First-principles data

CsPt3In4Ga(0001) surface in P6/mmm, alternate slab termination
functional: r2SCAN+rVV10
remark: perhaps lowered by a distortion
surface energy: 0.41 J/m²

Rb2Zn2HfS5 in Cmcm
functional: DFT-r2SCAN
volume: 24.9 Å³ per atom

ZnTiN2 in Pna21, Al on Ti's site
functional: derived from HSE06, and from the study of a defect (r2SCAN, against HSE06's band edges)
distance of the dopant's acceptor level from the nearer band edge: 0.38 eV

Sc3CH3F8 in Cm
functional: DFT-r2SCAN
hole self-trapping energy: 1.41 eV
depth of the self-trapped hole's level: 2.81 eV

SrMn4(PO4)6 in R-3, species: H2O
functional: r2SCAN+U
energy given off on taking up H2O: 0.95 eV per molecule
mass that the first step takes up as H2O: 4.1 %

L21 Co2TaSi, Cu as a dilute alloying solute
functional: DFT-r2SCAN
heat of solution of Cu: -2.33 eV
heat of solution of Cu at saturation: -2.33 eV
change of volume by one atom of Cu: -0.8 Å³
excess of the heat at saturation over that from the element: 0.00 eV

BaAg2SiSe4 in I222
functional: DFT-HSE06
calculated least direct gap: 1.44 eV

Sr2Si5N8 in Pmn21
functional: DFT-r2SCAN
density: 3.90 g/cm³
energy above competing phases: -48 meV/atom
cohesive energy: 5.74 eV/atom

Zn2Ga2S5 in C2, P atom occupying a S lattice site
functional: the study of a defect (r2SCAN+rVV10, along one configuration coordinate)
room-temperature width of the acceptor's emission band: 0.43 eV
defect's Huang-Rhys factor: 23.1

Ba8Ca2V6O25 in P3
functional: DFT-r2SCAN
magnetic moment: 0.00 μB per atom

CaRh3Si2 in Imma
functional: DFT-r2SCAN
bulk modulus: 166 GPa

Sc3RhS6 in F222
functional: r2SCAN+rVV10
volume: 20.0 Å³ per atom

ScTe2(0001) surface in P-3m1
functional: vdW-DF-cx
surface energy: 0.24 J/m²

Hf8N8Te9 in R-3m
functional: DFT-r2SCAN
volume: 20.5 Å³ per atom

Zr8TiNbZn2Sb4 in P42/mcm
functional: r2SCAN+rVV10
magnetic moment: 0.01 μB per atom

Pd2CuSb(110) surface in Fm-3m, slab: large
functional: DFT-r2SCAN
adsorption energy of F by r2SCAN: -0.14 eV